Computed values

PbSi$_{2}$Ge$_{3}$ (P1, #1) by DFT (PBEsol) => density of states N(E) averaged over approximately E$_{F}$ ± 0.4 eV 0.096 states/eV per atom